DFT results

According to PBE0-D3(BJ), gaseous CoCp(CO)(NH3) (remark: a ground state's spin is unsure) has an energy of the singlet relative to the triplet of 12.7 kJ/mol. At the B2GP-PLYP-D3(BJ)//ωB97X-D3(BJ) level, the gas-phase dissociative ionization e⁻ + SiF(NMe2)3 → Si(NMe2)3⁺ + F + 2 e⁻ (remark: not checked against measurements) shows a thermochemical threshold energy at 0 K of 11.77 eV. According to r2SCAN+rVV10, single Re atom on freestanding graphene containing a V6 pore (one missing hexagon) (at the relaxed adatom position) (remark: this method missed its lab check) has a distance from the sheet's mid-plane of 0.00 Å. According to rev-vdW-DF2, the N(CH$_{3}$)$_{2}$ adlayer on the Al-terminated Al$_{3}$Ta(110) surface (surface cell area 1.4 nm²) (remark: lies above a mixture of thinner and denser layers in rev-vdW-DF2) has a work function (5.0 per nm²) of 3.33 eV. At the transition-state theory on r2SCAN+rVV10 (no better than guessing on published processes) level, the initial uptake of tetrakis(dimethylamido)molybdenum with no inhibitor on Mo(110) (clean) vs. a-TiO$_{2}$ (4.1 OH nm⁻²) (precursor gas at 10 Pa) (remark: this method missed its lab check on sticking probabilities; first steps on ideal surfaces, not a film's selectivity; one patch of a glass that a learned potential made; this approach missed its lab check on selectivity; uptake on Mo(110) may be too high; uptake on TiO2 may be too high) shows a log10 of the uptake rate on Mo(110) over that on TiO2 (150 °C) of 0.0, a log10 of the uptake rate on Mo(110) over that on TiO2 (250 °C) of 0.0 and a log10 of the uptake rate on Mo(110) over that on TiO2 (350 °C) of 0.0. According to PBEsol on HSE06 geometries, a substitutional zinc dopant neighboring a substitutional indium dopant ($\mathrm{Zn_{Si}}$–$\mathrm{In_{Si}}$) in diamond cubic silicon (charge 0, spin 1/2, about Cs symmetry, nucleus: Si with 1 Zn at 2.32 Å and 3 Si at 2.33 to 2.36 Å, 4.07 Å from the atom with the most spin) (remark: the cell is far too small for this state; rough, as it's sensitive to the k-mesh; the isotropic part lacks core polarization) has an isotropic ²⁹Si hyperfine coupling a of 5.23 MHz and an axial ²⁹Si hyperfine coupling b (A∥ = a + 2b) of -1.08 MHz. According to r2SCAN molecular dynamics, the recoil ejection of F from the surface of (110) surface of tungsten, initially bare, with 1.2 fluorine atoms added per square nanometer (5.294 eV primary knock-on atom F in the topmost position, 2 F–W bonds to the slab, directed along the normal toward vacuum, 0.85 nm² cell, 0 K, one simulation) (remark: the fragment may still share charge with the slab where its flight was stopped) has a force pulling the F back (at 7.59 fs) of 2.80 eV/Å, a force pulling the F back (at 16.44 fs) of 2.34 eV/Å, a force pulling the F back (at 25.37 fs) of 1.70 eV/Å, a force pulling the F back (at 38.54 fs) of 1.01 eV/Å and a force pulling the F back (at 54.14 fs) of 0.33 eV/Å. At the r2SCAN+rVV10 level, w-Al$_{0.67}$Sc$_{0.33}$N:Gd with Gd at 12.5% of cation sites (zero stress, single Al$_{26}$Sc$_{16}$Gd$_{6}$N$_{48}$ SQS, homogeneous polarization switching via the nonpolar h-BN-like phase) shows a spontaneous polarization (half the charge switched along c) of 96.8 μC/cm², a mean travel of the anions relative to the cations of 0.981 Å and an effective charge of an anion over its travel of -3.05 e. According to r2SCAN+rVV10, a free-standing HfO$_{2}$ slab (parent phase: cubic Fm-3m, orientation: (110), cation layers: 7) (adsorbates: none, symmetry: constrained) (remark: not checked against measurements; keeps its phase only while its symmetry is held; the k-mesh can miss a band edge) has an electron affinity (from the bulk band edge, mean of both faces) of 1.31 eV. According to r2SCAN+rVV10//rev-vdW-DF2, Ru(CH3C(O)CHC(CH2)O)(acac)2 adsorbed on Ru(0001) precovered with 15.7 Si per nm² (1.59 nm² cell, acac: acetylacetonate) (remark: the same calculation in rev-vdW-DF2 missed its lab check on clean surfaces; close to its periodic image, so may depend on the cell's size; the search may have missed a lower arrangement of the layer; it binds differently on the clean surface) has a change in adsorption energy from the clean surface (positive if weaker) of 1.38 eV. According to DFT-r2SCAN, polar orthorhombic (Pca21) Hf$_{0.75}$Zr$_{0.25}$O$_{2}$ with La on 12.5% of the cation sites and compensating vacancies on 3.12% of the O sites (zero stress, single Hf$_{21}$Zr$_{7}$La$_{4}$O$_{62}$ SQS, single domain, axis 1 ∥ long axis, axis 3 ∥ P (fluorite reference)) (remark: not checked against measurements) has a piezoelectric constant e31 of -2.07 C/m², a piezoelectric constant e32 of -1.53 C/m², a piezoelectric constant e15 of 0.14 C/m² and a piezoelectric constant e24 of 0.52 C/m². At the rev-vdW-DF2 level, scission of Si$_{3}$H$_{8}$* into SiH$_{3}$SiHSiH$_{3}$* and H* on the (011) face of IrSi terminated by Si (axes b < a < c) (remark: this method missed its lab check; it probably has a faster way to split; no saddle was found on the path; the top lies below the separated reactants or products) shows an energy of the proposed path's top above the adsorbed reactant of -0.02 eV and an energy of the proposed path's top relative to the gas-phase reactant of -0.61 eV.